DFT results

## overall reaction Ni(CH2CHCH2)2(g) + 6 SiH2Cl2(g) = NiSi2(s) + 4 SiHCl3(g) + 2 CH3CHCH2(g) + 3 H2(g)
rev-vdW-DF2 results
remark: this method missed its lab check, putting depositions too far uphill
reaction energy (electronic): -3.22 eV
thermodynamic driving force as ΔG of reaction at 200 °C, each gas at 1 bar: -4.11 eV
thermodynamic driving force as ΔG of reaction at 300 °C, each gas at 1 bar: -4.31 eV
thermodynamic driving force as ΔG of reaction at 400 °C, each gas at 1 bar: -4.50 eV

## amorphous InGaZnO4 with 6.9 OH groups/nm², C atom (in C11H24N3Zr; bonded to 3 H and N; one of 6 alike) of reacted ZrCp(NMe2)3 (turned into C11H24N3Zr (with H from the slab, on Ga and O)), coverage 0.86 per nm²
HSE06 ΔSCF on r²SCAN+rVV10 geometries results
remark: not checked against measurements; one small patch, and a learned potential made the glass; the surface is metastable, as it has a lower form; other products may be lower
C 1s CLS w.r.t. C coordinated to 3 H and 1 N in the free CpZr(NMe2)3 molecule: 0.46 eV

## W on Ga's site with added H near the interface of amorphous SiO2 on amorphous InGaZnO4 (model 2), 2.5 Å into the amorphous InGaZnO4 from interface 1
HSE results
remark: one site in one model; the passivant doesn't stay bonded at the defect; its depth differs with its charge; this method missed its lab check
A_iso(115In) of the atom with the highest spin population, q = +3: 7386.9 MHz

## CH2CHCHCH2* on Si-terminated t-MoSi2(112)
detailed balance with unit sticking on RPBE//rev-vdW-DF2 results
remark: the same calculation in rev-vdW-DF2 missed its lab check on binding energies
common logarithm of the desorption rate coefficient k_des in s⁻¹ at 200 °C: 3.8
common logarithm of the desorption rate coefficient k_des in s⁻¹ at 300 °C: 6.3
common logarithm of the desorption rate coefficient k_des in s⁻¹ at 400 °C: 8.1

## ZnS in F-43m, cubic, 90° Shockley partials, Burgers vector 1/6⟨112⟩, line along ⟨110⟩, glide plane (111), core structure: glide set, unreconstructed, dipole array with cores 18 Å apart
HSE06 on r²SCAN geometries results
remark: the same calculation in r2SCAN missed its lab check
core energy relative to the lowest-energy core structure in r2SCAN, average of the S and Zn cores: 0.007 eV/Å

## CCC adsorbed on the Ru (0001) facet
r²SCAN+rVV10//rev-vdW-DF2 results
remark: the same calculation in rev-vdW-DF2 missed its lab check
E_f (vs. CH4(g), H2(g)): 4.67 eV

## Si–H oxidation reaction between SiF3-H and CH3C(O)OOH in water, 3 further explicit waters, etchant at 1 mol/L, multistep oxidation
DLPNO-CCSD(T)/CBS//B3LYP-D4 plus ωB97M-V/SMD solvation results
remark: this method missed its lab check; B3LYP-D4 and ωB97M-V disagree, so the saddle may be misplaced
Δ‡G at 25 °C (greatest increase from the reactants or any preceding local minimum): 68.2 kJ mol⁻¹
common logarithm of the transition-state theory (TST) rate per bond per second in 1 molar etchant at 25 °C: 0.9

## Si2N2O in Cmc21, orthorhombic, nitrogen–silicon divacancy (VN–VSi), charge +1, spin 1, about C1 symmetry, nucleus: N with 2 Si at 1.72 Å, with the most spin
DD-PBE0 on HSE06 geometries results
¹⁴N isotropic hyperfine coupling constant: 13.0 MHz
nitrogen-14 anisotropic hyperfine parameter (A∥ − a)/2: 19.9 MHz
¹⁴N nuclear quadrupole coupling constant: 5.47 MHz
Voronoi spin population of the atom: 0.872 electrons

## self-supporting (101)-cut sheet of tetragonal anatase (I41/amd) TiO2 made up of 3 layers of cations, bare
r²SCAN+rVV10 results
remark: the same calculation in HSE06 missed its lab check; the k-mesh can miss a band edge
E_vac − E_VBM(bulk) averaged over both surfaces: 7.76 eV

## bare Co(0001) slab, reaction Ru(C6H6)(chd) → C12H13Ru* + H* (by C-H scission; Ru(C6H6)(chd) = (benzene)(1,3-cyclohexadiene)ruthenium), 0.84 nm² cell, gas at 10 Pa
transition-state theory on rev-vdW-DF2//r²SCAN+rVV10 results
remark: this method missed its lab check on sticking probabilities; a higher saddle may lie on the way; crowded by its periodic images
decadic logarithm of the reverse reaction rate constant, k in s⁻¹, at 250 °C: 10.1
base-10 logarithm of the reactive sticking coefficient, 250 °C: 0.0

## Si, As interstitial defect (As_i)
r²SCAN results
closest arsenic–silicon distance, charge state +1: 2.34 angstrom
closest arsenic–silicon distance, charge state 0: 2.28 angstrom
closest arsenic–silicon distance, charge state -1: 2.22 angstrom

## gas-phase ligand-exchange reaction MoOCl3 + SiH2I2 → MoOCl2I + SiH2ClI
transition-state theory with Eckart tunneling on ωB97M-V//ωB97X-D3(BJ) results
remark: not checked against measurements
common logarithm of the limiting high-pressure reaction probability per collision at 100 °C: -10.5
common logarithm of the limiting high-pressure reaction probability per collision at 200 °C: -9.7
common logarithm of the limiting high-pressure reaction probability per collision at 300 °C: -9.2
common logarithm of the limiting high-pressure reaction probability per collision at 400 °C: -8.8